Simulation summary

C63Si37 glass (density 2.143 g/cm³)
functional: r²SCAN+rVV10
remark: a learned potential made the glass
harmonic heat capacity (100 K): 0.210 J/(g K)
harmonic heat capacity (150 K): 0.385 J/(g K)
harmonic heat capacity (200 K): 0.544 J/(g K)
harmonic heat capacity (250 K): 0.678 J/(g K)
harmonic heat capacity (300 K): 0.788 J/(g K)
harmonic heat capacity (400 K): 0.953 J/(g K)

amorphous Fe63B14Co13W10
functional: r2SCAN
remark: a learned potential made the glass
harmonic heat capacity (500 K): 0.376 J/(g K)
harmonic heat capacity (600 K): 0.381 J/(g K)

Si25Sb7Te68 glass (at.%)
functional: r²SCAN+rVV10
remark: a learned potential made the glass
harmonic heat capacity (500 K): 0.238 J/(g K)
harmonic heat capacity (600 K): 0.240 J/(g K)

(ZrO2)0.571(Bi2O3)0.143(WO3)0.286 glass
functional: r²SCAN+rVV10
remark: a learned potential made the glass
harmonic heat capacity (500 K): 0.392 J/(g K)
harmonic heat capacity (600 K): 0.404 J/(g K)

In2O3-Ga2O3 glass (molar ratio 64:36)
functional: r²SCAN+rVV10
remark: a learned potential made the glass
harmonic heat capacity (500 K): 0.459 J/(g K)
harmonic heat capacity (600 K): 0.473 J/(g K)

Si0.56Ba0.34B0.1O1.07N0.36 glass
functional: r²SCAN+rVV10
remark: a learned potential made the glass
harmonic heat capacity (500 K): 0.579 J/(g K)
harmonic heat capacity (600 K): 0.610 J/(g K)

amorphous indium tin silicon germanium oxide (In0.46Sn0.31Si0.17Ge0.06O1.77)
functional: r²SCAN+rVV10
remark: a learned potential made the glass
harmonic heat capacity (100 K): 0.172 J/(g K)
harmonic heat capacity (150 K): 0.252 J/(g K)
harmonic heat capacity (200 K): 0.315 J/(g K)
harmonic heat capacity (250 K): 0.363 J/(g K)
harmonic heat capacity (300 K): 0.400 J/(g K)
harmonic heat capacity (400 K): 0.448 J/(g K)

C66H34 glass (density 1.743 g/cm³)
functional: r²SCAN+rVV10
remark: a learned potential made the glass
harmonic heat capacity (500 K): 1.59 J/(g K)
harmonic heat capacity (600 K): 1.82 J/(g K)

Y2O3–Al2O3–La2O3 glass (79 mol% Y2O3, 16 mol% Al2O3, 5 mol% La2O3)
functional: r²SCAN+rVV10
remark: a learned potential made the glass
harmonic heat capacity (500 K): 0.536 J/(g K)
harmonic heat capacity (600 K): 0.551 J/(g K)

(B2O3)0.46(SrO)0.54 glass
functional: r²SCAN+rVV10
remark: a learned potential made the glass
harmonic heat capacity (500 K): 0.748 J/(g K)
harmonic heat capacity (600 K): 0.795 J/(g K)

Si0.69Ba0.31O0.68N0.68 glass
functional: r²SCAN+rVV10
remark: a learned potential made the glass
harmonic heat capacity (500 K): 0.584 J/(g K)
harmonic heat capacity (600 K): 0.617 J/(g K)

Si0.5Al0.32Hf0.18O0.74N0.74 glass
functional: r²SCAN+rVV10
remark: a learned potential made the glass
harmonic heat capacity (500 K): 0.651 J/(g K)
harmonic heat capacity (600 K): 0.690 J/(g K)

HfO2–Ta2O5–SiO2 glass (89 mol% HfO2, 4.7 mol% Ta2O5, 6.3 mol% SiO2)
functional: r²SCAN+rVV10
remark: a learned potential made the glass
harmonic heat capacity (100 K): 0.118 J/(g K)
harmonic heat capacity (150 K): 0.175 J/(g K)
harmonic heat capacity (200 K): 0.220 J/(g K)
harmonic heat capacity (250 K): 0.254 J/(g K)
harmonic heat capacity (300 K): 0.279 J/(g K)
harmonic heat capacity (400 K): 0.312 J/(g K)

Ge22Se78 glass (at.%)
functional: r²SCAN+rVV10
remark: a learned potential made the glass
harmonic heat capacity (100 K): 0.218 J/(g K)
harmonic heat capacity (150 K): 0.262 J/(g K)
harmonic heat capacity (200 K): 0.284 J/(g K)
harmonic heat capacity (250 K): 0.296 J/(g K)
harmonic heat capacity (300 K): 0.303 J/(g K)
harmonic heat capacity (400 K): 0.311 J/(g K)

(ZnO)0.646(Al2O3)0.222(Ga2O3)0.044(MgO)0.089 glass
functional: r²SCAN+rVV10
remark: a learned potential made the glass
harmonic heat capacity (100 K): 0.243 J/(g K)
harmonic heat capacity (150 K): 0.362 J/(g K)
harmonic heat capacity (200 K): 0.458 J/(g K)
harmonic heat capacity (250 K): 0.532 J/(g K)
harmonic heat capacity (300 K): 0.588 J/(g K)
harmonic heat capacity (400 K): 0.662 J/(g K)

Sb32Se68 glass (at.%)
functional: r²SCAN+rVV10
remark: a learned potential made the glass
harmonic heat capacity (500 K): 0.266 J/(g K)
harmonic heat capacity (600 K): 0.267 J/(g K)

Ge17As31Te23Se29 glass (at.%)
functional: r²SCAN+rVV10
remark: a learned potential made the glass
harmonic heat capacity (100 K): 0.202 J/(g K)
harmonic heat capacity (150 K): 0.239 J/(g K)
harmonic heat capacity (200 K): 0.256 J/(g K)
harmonic heat capacity (250 K): 0.265 J/(g K)
harmonic heat capacity (300 K): 0.271 J/(g K)
harmonic heat capacity (400 K): 0.276 J/(g K)

non-crystalline Ti46Ta15Zr15P24 (at.%)
functional: r2SCAN
remark: a learned potential made the glass
harmonic heat capacity (100 K): 0.188 J/(g K)
harmonic heat capacity (150 K): 0.254 J/(g K)
harmonic heat capacity (200 K): 0.289 J/(g K)
harmonic heat capacity (250 K): 0.309 J/(g K)
harmonic heat capacity (300 K): 0.322 J/(g K)
harmonic heat capacity (400 K): 0.335 J/(g K)

Ge24As31Te8Se37 glass (at.%)
functional: r²SCAN+rVV10
remark: a learned potential made the glass
harmonic heat capacity (500 K): 0.305 J/(g K)
harmonic heat capacity (600 K): 0.307 J/(g K)

amorphous Si64B29Al7 oxynitride with 64% N
functional: r²SCAN+rVV10
remark: a learned potential made the glass
harmonic heat capacity (500 K): 1.03 J/(g K)
harmonic heat capacity (600 K): 1.11 J/(g K)

In2O3–Ga2O3–SnO2 glass (47.9 mol% In2O3, 20.2 mol% Ga2O3, 31.9 mol% SnO2)
functional: r²SCAN+rVV10
remark: a learned potential made the glass
harmonic heat capacity (500 K): 0.448 J/(g K)
harmonic heat capacity (600 K): 0.462 J/(g K)

(SiO2)0.718(B2O3)0.282 glass
functional: r²SCAN+rVV10
remark: a learned potential made the glass; the cells have voids
harmonic heat capacity (100 K): 0.294 J/(g K)
harmonic heat capacity (150 K): 0.443 J/(g K)
harmonic heat capacity (200 K): 0.573 J/(g K)
harmonic heat capacity (250 K): 0.687 J/(g K)
harmonic heat capacity (300 K): 0.785 J/(g K)
harmonic heat capacity (400 K): 0.943 J/(g K)

non-crystalline Fe78Zr10B12 (at.%)
functional: r2SCAN
remark: a learned potential made the glass
harmonic heat capacity (100 K): 0.233 J/(g K)
harmonic heat capacity (150 K): 0.319 J/(g K)
harmonic heat capacity (200 K): 0.366 J/(g K)
harmonic heat capacity (250 K): 0.395 J/(g K)
harmonic heat capacity (300 K): 0.412 J/(g K)
harmonic heat capacity (400 K): 0.432 J/(g K)

amorphous Co50Fe25Si25
functional: r2SCAN
remark: a learned potential made the glass; some cells are partly ordered
harmonic heat capacity (500 K): 0.474 J/(g K)
harmonic heat capacity (600 K): 0.480 J/(g K)